Simulation summary

HSE06 + SOC gives the In0.75Al0.25As0.9375Sb0.0625/GaSb0.75As0.25 interface (substrate: GaSb0.75As0.25(001)) an Ec(second layer) - Ec(first layer) of 0.365 eV, an Ev(first layer) - Ev(second layer) of -0.535 eV, a computed energy gap of the first layer of 0.740 eV and a computed energy gap of the second layer of 0.570 eV.